First-principles data

* A-La2O3, As at the La position (As_La): DD-RSH-CAM dNN(As–O) at q = +2 1.67 Å, displacement of As from the lattice site in charge state +2 0.71 Å, dNN(As–O) at q = 0 1.79 Å, displacement of As from the lattice site in charge state 0 0.01 Å
* InGaZnO4 in a low-density amorphous state at 4.75 g/cm³, O atom (bonded to 2 In and 1 Ga; 3.32 Å from the defect) at interstitial H (charge -1; as H on metal; nearest metals Zn at 1.7 Å, In at 1.9 Å, In at 3.4 Å, Zn at 3.5 Å and Ga at 3.5 Å): r2SCAN (remark: not checked against measurements; a learned potential made the glass; usually not the lowest form at this charge; includes a lasting rearrangement of the glass; without the cell's charged background, about 0.2 eV higher per unit of positive charge; with the core hole its sign may differ) ΔEB(O 1s, initial state) with respect to the pristine-film O average -0.39 eV, initial-state O 1s core-level binding energy shift relative to the same atom in the defect-free structure -0.03 eV
* amorphous In-Ga-Zn oxide (In:Ga:Zn = 3:1:1), O atom (bonded to 4 In; 2.76 Å from the defect) at interstitial H (charge -1; as H on metal; nearest metals In at 1.9 Å, In at 2.1 Å, In at 2.9 Å, In at 3.2 Å and In at 3.7 Å): LAK on r2SCAN geometries (remark: such values missed their lab check; a learned potential made the glass; usually not the lowest form at this charge; includes a lasting rearrangement of the glass) ¹⁷O quadrupolar coupling constant C_Q -2.01 MHz
* polar orthorhombic (Pca21) Hf0.5Zr0.5O2 with Te on 12.5% of the cation sites, stress-free, one quasi-random Hf14Zr14Te4O64 cell, uniform polarization reversal with oxygen crossing the cation planes, through Pbcm: PBEsol (remark: not checked against measurements) polarization switching barrier 163.4 meV per formula unit, ΔE(reversed − initial), same dopant site occupancy 0.1 meV per formula unit, Ps = ΔP/2 along the c axis 74.2 μC cm⁻²
* amorphous indium-zinc oxide (1:3 In:Zn), O atom (neighbours Zn at 1.97 Å (which has 4 O), Zn at 1.99 Å (4 O), Zn at 2.00 Å (4 O), Zn at 2.17 Å (5 O); 2.41 Å from the defect) at interstitial H (charge 0; as H on metal; nearest metals Zn at 1.8 Å, Zn at 1.8 Å, Zn at 2.4 Å, Zn at 3.0 Å and Zn at 3.1 Å): LAK on r2SCAN geometries (remark: a learned potential made the glass; the structure isn't a minimum in HSE06; this form is never the stable one in HSE06) contact hyperfine parameter for O-17 -36.8 MHz, smallest-magnitude principal value of the ¹⁷O hyperfine tensor -8.5 MHz, oxygen-17 principal hyperfine parameter A of intermediate magnitude -8.8 MHz, largest-magnitude principal value of the ¹⁷O hyperfine tensor -93.1 MHz
* CHCCHCC on the Al/Ir-terminated (110) surface of IrAl: r2SCAN+rVV10//rev-vdW-DF2 (remark: the same calculation in rev-vdW-DF2 missed its lab check) energy of formation from CH4(g) and H2(g) 7.59 eV
* Si2N2O in Cmc21, vacancy of O next to interstitial H, charge -2, spin 1/2, about C1 symmetry, nucleus: N with 3 Si at 1.70 to 1.83 Å, 3.46 Å from the atom with the most spin: PBEsol on HSE06 geometries isotropic part of the nitrogen-14 hyperfine tensor 40.8 MHz, dipolar hyperfine coupling T of ¹⁴N (A∥ = A_iso + 2T) 1.66 MHz, quadrupolar coupling constant CQ for nitrogen-14 -1.99 MHz, Voronoi spin population of the atom 0.054 electrons
* 70° asymmetric grain boundary (10 -6 -4 1)/(8 -6 -2 -9) containing Cl solute atoms in close-packed hexagonal Ru, minimum-energy arrangement found, solute density 3.97 atoms nm⁻²: LAK + Landauer transport (remark: the same calculation in r2SCAN missed its lab check on pure metals' clean boundaries; the solute changed the boundary's structure) excess specific resistance relative to the clean boundary 0.263 fΩ m², RA 1.03 fΩ m², ⟨R⟩ for electrons impinging from the (10 -6 -4 1) grain 59.5 %, ⟨R⟩ for electrons impinging from the (8 -6 -2 -9) grain 64.3 %, area-normalised Landauer conductance, G/A 0.6021 ×10¹⁵ S/m²
* reaction [VO2(H2O)4]⁺ + C6H6O2 ⇌ [VO(C6H5O2)(OH)(H2O)2]⁺ + 2 H2O in water, ligand, in any protonation state: catecholate: DLPNO-CCSD(T)/CBS//B3LYP-D4 plus ωB97M-V/SMD solvation with no outer waters (remark: not checked against measurements, and ωB97M-V/SMD's mean absolute error on binding constants is 8.1 log units) log Keq at 25 °C -4.5
* vacuum-separated HfO2 (100) slab containing 6 cation planes and constructed from the non-centrosymmetric orthorhombic structure (space group Pca2_1), polar axis ∥ c, biaxial strain ε = +3%, uncapped: one-shot HSE06 on r2SCAN+rVV10 orbitals and geometries (remark: not checked against measurements) E_bulk(parent crystal, same strain) − E_bulk(monoclinic P21/c, unstrained) 154.3 meV per cation
* gas-phase reaction Zn(tBu)2 → Zn(tBu) + tBu: CCSD(T)//PBE0-D3(BJ) (remark: the same calculation in ωB97M-V missed its lab check) BDE at 298 K 255.5 kJ/mol
* MgO(111) (hydroxylated, bridging OH: 13.1 nm⁻²), C atom (in C6H18HfN3; bonded to 3 H and N; one of 6 alike) of the adsorbed product of the step O-H* + Hf(NMe2)4 → O-Hf(NMe2)3* + HNMe2, adsorbate coverage of 1.09 per nm²: PBEsol ΔSCF on r2SCAN+rVV10 geometries (remark: not checked against measurements; the product may have lower forms) C 1s ΔBE (ref.: C bound to 3 H and 1 N in gaseous Hf[N(CH3)2]4) -2.74 eV
* an O vacancy near the interface of amorphous HfO2 on amorphous SiO2, 0.3 Å into the amorphous HfO2 from interface 1, at a site bonded to 1 Hf + 1 Si: HSE06 (remark: one site in one model) M_tot (spin) for charge state +1 1 Bohr magnetons, d_min(Si-Hf) across the vacancy, q = +1 3.29 Å, highest Hirshfeld atomic spin density, on Si, q = +1 0.51 Bohr magnetons
* SrTiO3 in its perovskite form, (110) film clamped to the lattice of LaNiO3, space group Imma, pseudocubic axes a ≤ b, single domain at 0 K and fixed strain: LDA (remark: the same calculation in r2SCAN+rVV10 missed its lab check; functionals disagree over twofold along one direction; functionals disagree on whether it's polar; omits the quantum motion that keeps real SrTiO3 non-polar) average total (electronic + ionic) dielectric constant 333, static εr perpendicular to the film surface 479, static k-value in the a direction 448, static dielectric tensor component εbb 468, c-axis static dielectric constant 83.3
* [110] asymmetric tilt GB, 70.5°, (0 0 1)/(-2 2 1), in fcc Cu: r2SCAN (remark: a lower structure may exist) area-normalized excess volume 0.14 Å, smallest distance between two Cu atoms 2.41 Å
* β-Si3N4(0001) with 6.0 NH2 and 6.0 NH per nm², reaction N-GaMe2* + NH3 → N-GaMe(NH2)* + CH4 (co-reactant's ligand exchange; following N-H* + GaMe3 → N-GaMe2* + CH4; the grafted Ga is bonded to one N and one NH2 of the surface), 1.50 nm² cell: HSE06-D3(BJ)//r2SCAN+rVV10 (remark: r2SCAN+rVV10 missed its lab check on barriers) energy barrier measured from the adsorbed state 1.69 eV, ETS relative to separated reactants 1.23 eV, backward barrier from an intermediate 2.00 eV
* monoclinic (P21/c) ZrO2 with Ca on 6.25% of the cation sites and W on 6.25% of the cation sites, stress-free, one quasi-random Zr28Ca2W2O64 cell: r2SCAN+rVV10 Z*(Ca), mean 2.57 e, Z*(Zr), mean 5.33 e, Z*(W), mean 6.90 e, Z*(O), mean -2.63 e
* 4H-SiC (P63mc) with P on 0.781% of the Si sites (3.8×10²⁰ cm⁻³), periodic array of neutral dopants, site beside 4 C (quasi-cubic), at the undoped r2SCAN lattice, site symmetry 3m, no spin-orbit coupling: r2SCAN (remark: not checked against measurements; another form is close in energy, and other methods may prefer it) dopant-induced VB edge shift (host-core reference) -0.012 eV, unfolded spectral weight of the valence band maximum 99 %, P contribution to the valence band maximum 0.1 %, CBM energy of the doped crystal relative to the pristine CBM, after alignment at the host cores -0.030 eV, spectral weight PKm(k) of the conduction band edge state 96 %, fraction of the conduction band edge state on phosphorus 1.7 %
* m-ZrO2, Fe at the Zr position (Fe_Zr): r2SCAN dNN(Fe–O) at q = +2 1.78 Å, displacement of Fe from the lattice site in charge state +2 0.30 Å
* wurtzite AlN with Y on 8.33% of the cation sites, (0001) film at -1% biaxial strain, one quasi-random Al44Y4N48 cell: r2SCAN+rVV10 (remark: not checked against measurements) static dielectric constant perpendicular to c at fixed strain 8.31, ε∥(0) for E ∥ c at fixed strain 10.01
* vacuum-separated Hf0.5Zr0.5O2 (100) slab containing 6 cation planes and constructed from the non-centrosymmetric orthorhombic structure (space group Pca2_1), P ∥ c, alternating Hf/Zr planes, 1 HCl(ads)/26 Å² on each face: HSE06 on r2SCAN+rVV10 geometries (remark: not checked against measurements; sensitive to the arrangement of H; the k-mesh can miss a band edge) ionization energy at the positive polar face 8.19 eV, ionisation energy at the polarisation's negative face 8.41 eV, electron affinity of the positive polar surface 3.40 eV, electron affinity χ of the negatively poled surface 3.62 eV, theoretical VBM–CBM gap (counting any surface states) 4.79 eV
* amorphous In-Ga-Zn-O (In:Ga:Zn = 2:3:1), Ga atom (bonded to 4 O; 3.37 Å from the defect) at an O vacancy holding two H (charge +2; as one H on metal and a hydroxyl; the missing O was bonded to 2 In, 1 Ga and 1 Zn; nearest metals Ga at 1.8 Å, In at 2.2 Å, Zn at 2.5 Å, In at 2.5 Å and In at 3.6 Å): r2SCAN (remark: not checked against measurements; a learned potential made the glass; without the cell's charged background, about 0.2 eV higher per unit of positive charge; with the core hole its sign may differ) ΔEB(Ga 1s, initial state) with respect to the pristine-film Ga average -0.04 eV, initial-state Ga 1s core-level binding energy shift relative to the same atom in the defect-free structure 0.08 eV
* otherwise H-terminated Si(110), band of the Si-H stretch of SiH bonded to three Si (2 modes per cell) at the reacting site before the step SiH3* → SiH* + H2(g) (at two bonded surface atoms (Ge-SiH3 and Ge-H)), 1.3 nm² surface cell: PBEsol (remark: not checked against measurements; rough, from few k-points) integrated IR absorption intensity per cell, summed over both in-plane polarisations 170 km/mol
* amorphous In-Ga-Zn-O (In:Ga:Zn = 1:2:1), Ga atom (bonded to 4 O; 4.00 Å from the defect) at an O vacancy (charge 0; the missing O was bonded to 3 In and 1 Ga; nearest metals In at 1.3 Å, Ga at 2.0 Å, In at 2.4 Å, In at 2.5 Å and Zn at 3.1 Å): r2SCAN (remark: not checked against measurements; a learned potential made the glass; with the core hole its sign may differ) ΔEB(Ga 1s, initial state) with respect to the pristine-film Ga average 0.36 eV, initial-state Ga 1s core-level binding energy shift relative to the same atom in the defect-free structure 0.04 eV